{"formula": "rhombohedral LuBi(BO3)2", "sg": "R-3", "xc": "DFT (r2SCAN)", "density [g/cm³]": 6.88, "energy above competing phases [meV/atom]": 11, "cohesive energy [eV/atom]": 6.25}
{"formula": "orthorhombic Pu3Co", "sg": "Cmcm", "xc": "DFT (r2SCAN)", "density [g/cm³]": 13.97, "energy above competing phases [meV/atom]": -1, "cohesive energy [eV/atom]": 3.64, "states at Fermi level [per eV per atom]": 1.79, "lab value": "density 14.76 g/cm³ (orthorhombic, X-ray density)"}
{"formula": "AgMg2AlSe4", "sg": "I-42m", "xc": "DFT (r2SCAN)", "density [g/cm³]": 4.07, "energy above competing phases [meV/atom]": -1, "cohesive energy [eV/atom]": 3.61}
{"formula": "orthorhombic Mg3MoN4", "sg": "Pmn21", "xc": "DFT (r2SCAN)", "density [g/cm³]": 3.65, "energy above competing phases [meV/atom]": -82, "cohesive energy [eV/atom]": 4.74}
{"formula": "pyrochlore Y2Pt2O7", "xc": "DFT (r2SCAN)", "density [g/cm³]": 8.55, "energy above competing phases [meV/atom]": -120, "cohesive energy [eV/atom]": 5.84}
{"formula": "orthorhombic Sr5Pt4", "sg": "Pnma", "xc": "DFT (r2SCAN)", "density [g/cm³]": 8.07, "energy above competing phases [meV/atom]": 0, "cohesive energy [eV/atom]": 4.37, "states at Fermi level [per eV per atom]": 0.24}
{"formula": "K2Ni3F8", "sg": "P21/c", "xc": "r2SCAN+U", "density [g/cm³]": 3.71, "energy above competing phases [meV/atom]": 75}
{"formula": "rhombohedral ordered Mg0.5Hg0.5Se0.5S0.5", "sg": "R3m", "xc": "r2SCAN+rVV10", "density [g/cm³]": 5.44, "energy above competing phases [meV/atom]": 99, "cohesive energy [eV/atom]": 2.96}
{"formula": "cubic AgSc5S8", "sg": "F-43m", "xc": "DFT (r2SCAN)", "density [g/cm³]": 3.17, "energy above competing phases [meV/atom]": 31, "cohesive energy [eV/atom]": 5.28}
{"formula": "cubic PdIn2", "sg": "Fm-3m", "xc": "DFT (r2SCAN)", "density [g/cm³]": 8.54, "energy above competing phases [meV/atom]": 9, "cohesive energy [eV/atom]": 3.45, "states at Fermi level [per eV per atom]": 0.37}
{"formula": "tetragonal HoTiGe", "sg": "P4/nmm", "xc": "DFT (r2SCAN)", "density [g/cm³]": 7.63, "states at Fermi level [per eV per atom]": 0.38}
{"formula": "Pd2Sn3", "sg": "P63/mmc", "xc": "DFT (r2SCAN)", "density [g/cm³]": 8.79, "energy above competing phases [meV/atom]": 3, "cohesive energy [eV/atom]": 4.00, "states at Fermi level [per eV per atom]": 0.30}
{"formula": "trigonal SrCu2Se2", "sg": "P-3m1", "xc": "DFT (r2SCAN)", "density [g/cm³]": 5.88, "energy above competing phases [meV/atom]": 68, "cohesive energy [eV/atom]": 3.91}
{"formula": "rhombohedral dibismuth tritelluride", "sg": "R-3m", "case": "non-spin-polarized", "xc": "rev-vdW-DF2", "density [g/cm³]": 7.62, "lab value": "Bi2Te3 (tellurobismuthite, R-3m): density 7.74 g/cm³"}
{"formula": "monoclinic Ca4Al2Si2O11", "sg": "C2", "xc": "DFT (r2SCAN)", "density [g/cm³]": 3.62, "energy above competing phases [meV/atom]": 34, "cohesive energy [eV/atom]": 6.24}
{"formula": "cubic ordered GaSb0.75P0.25", "sg": "P-43m", "xc": "r2SCAN+rVV10", "density [g/cm³]": 5.36, "energy above competing phases [meV/atom]": 51, "cohesive energy [eV/atom]": 3.24}
{"formula": "cubic Zr2TcIn", "sg": "Fm-3m", "xc": "DFT (r2SCAN)", "density [g/cm³]": 8.27, "energy above competing phases [meV/atom]": 158, "cohesive energy [eV/atom]": 5.31, "states at Fermi level [per eV per atom]": 0.52}
{"formula": "orthorhombic HfSe5", "sg": "Cmcm", "xc": "vdW-DF3-opt2", "density [g/cm³]": 6.18, "energy above competing phases [meV/atom]": 16, "states at Fermi level [per eV per atom]": 0.00}
{"formula": "WN2", "sg": "P6422", "xc": "DFT (r2SCAN)", "density [g/cm³]": 5.65, "energy above competing phases [meV/atom]": 173, "cohesive energy [eV/atom]": 6.15, "lab value": "WN2 (phase not stated): density 7.7 g/cm³ (298 K)"}
{"formula": "CdZnSi2As4", "sg": "I-4", "xc": "r2SCAN+rVV10", "density [g/cm³]": 4.93, "energy above competing phases [meV/atom]": 11, "cohesive energy [eV/atom]": 3.33}
{"formula": "BaPtSi3", "sg": "I4mm", "xc": "DFT (r2SCAN)", "density [g/cm³]": 7.02, "energy above competing phases [meV/atom]": 14, "cohesive energy [eV/atom]": 4.99, "states at Fermi level [per eV per atom]": 0.33}
{"formula": "tetragonal Pt2Si (diplatinum silicide)", "sg": "I4/mmm", "xc": "DFT (r2SCAN)", "density [g/cm³]": 14.99, "energy above competing phases [meV/atom]": -73, "cohesive energy [eV/atom]": 6.11, "states at Fermi level [per eV per atom]": 0.23, "lab value": "density 15.196 g/cm³ (α, ZrH2 type, at 34 at.% Si, X-ray density)"}
{"formula": "W2Cr", "sg": "Cmcm", "xc": "DFT (r2SCAN)", "density [g/cm³]": 16.04, "energy above competing phases [meV/atom]": 144, "cohesive energy [eV/atom]": 6.33, "states at Fermi level [per eV per atom]": 0.44}
{"formula": "Th2S3-type dititanium trioxide", "xc": "r2SCAN+U", "density [g/cm³]": 5.17, "energy above competing phases [meV/atom]": 63, "lab value": "Ti2O3 (corundum, R-3c): density 4.49 g/cm³"}